| Crystal | Space group | Functional | Remark | Enthalpy of mixing ΔH_mix from the P2/m end members Mg2HfTiN4 and Zn2HfTiN4 [meV/atom] |
|---|---|---|---|---|
| TiHfZnMgN4 | P2/m | PET-OMat-S (machine-learned potential) | doubtful: the cell and its end members may not have kept one structure | -13.08 |